{"formula": "(2×1) oxygen-covered W(110) surface (½ ML in threefold sites)", "case": "bis(ethylcyclopentadienyl)ruthenium adsorbed on a full inhibitor layer of butanethiol (bound by BuSH → C4H9S* + ½ H2; 5.3 per nm²), less one molecule per cell,, A = 1.70 nm² per cell", "xc": "transition-state theory on rev-vdW-DF2//r2SCAN+rVV10", "remark": "not checked against measurements; the reference layer relaxed to a lower form; with estimated vibrations", "log10 of the rate constant for non-dissociative desorption in s⁻¹ at 150 °C": 11.8}
{"formula": "a-HfO2 with an OH site density of 6.7 sites/nm²", "case": "reaction [C2H4S2]H* + Hf(NMe2)4 → [C2H4S2]Hf(NMe2)3* + HNMe2 (Hf(NMe2)4 = tetrakis(dimethylamido)hafnium) at a full inhibitor layer of 1,2-ethanedithiol (bound by ethanedithiol + OH* → C2H5S2* + H2O; 3.3 per nm²), 1.19 nm² supercell, gas pressure 10 Pa", "xc": "transition-state theory on HSE06-D3(BJ)//r2SCAN+rVV10", "remark": "not checked against measurements; one patch of a glass that a learned potential made; with estimated vibrations", "base-10 logarithm of the per-site net rate in s⁻¹ at 150 °C, assuming no competing reactions": 3.1, "base-10 logarithm of the per-site net rate in s⁻¹ at 250 °C, assuming no competing reactions": 1.9, "base-10 logarithm of the per-site net rate in s⁻¹ at 350 °C, assuming no competing reactions": 1.0}
{"formula": "a-SiO2 with an OH site density of 4.1 sites/nm²", "case": "reaction Mo(PhEt)2 → Mo(PhEt)* + PhEt (Mo(PhEt)2 = bis(ethylbenzene)molybdenum), 1.45 nm² supercell, gas pressure 10 Pa", "xc": "transition-state theory on r2SCAN+rVV10", "remark": "this method missed its lab check on sticking probabilities; a lower path may exist; from a constrained structure, not a true saddle; one patch of a glass that a learned potential made; the slab has a lower form; with estimated vibrations", "base-10 logarithm of the per-site net rate in s⁻¹ at 150 °C, assuming no competing reactions": -16.2}
{"formula": "pristine TiN(100)", "case": "reaction Mo(CO)6 → Mo(CO)5* + CO* at a full inhibitor layer of benzenethiol (bound by PhSH → C6H5S* + ½ H2; 2.8 per nm²), less one molecule per cell,, 1.78 nm² supercell, gas pressure 10 Pa", "xc": "transition-state theory on r2SCAN+rVV10", "remark": "not checked against measurements; the inhibitors move aside, over an unknown barrier; with estimated vibrations", "log10 of the reverse rate constant in s⁻¹ at 250 °C": 4.7}
{"formula": "Ru (0001), bare", "case": "reaction Ru(tmm)(CO)3 → Ru(tmm)(CO)3* (between the inhibitors; Ru(tmm)(CO)3 = tricarbonyl(trimethylenemethane)ruthenium) at a full inhibitor layer of (dimethylamino)dimethyl(octyl)silane (bound by SiMe2(nOct)(NMe2) → SiC12H28N* + ½ H2; 1.9 per nm²), A = 1.57 nm² per cell", "xc": "optB88-vdW//r2SCAN+rVV10", "remark": "not checked against measurements", "adsorbed-product state energy with respect to the isolated reactants [eV]": -2.46}
{"formula": "Cu (111), bare", "case": "reaction Ru(tmm)(CO)3 → Ru(CO)3* + tmm* (Ru(tmm)(CO)3 = tricarbonyl(trimethylenemethane)ruthenium), A = 0.88 nm² per cell", "xc": "optB88-vdW//r2SCAN+rVV10", "remark": "r2SCAN+rVV10 missed its lab check on barriers; crowded by its periodic images; the saddle covers only part of the step; the saddle may be that of another motion", "TS energy relative to separated reactants [eV]": -0.10, "largest step barrier relative to a minimum on the path [eV]": 0.43}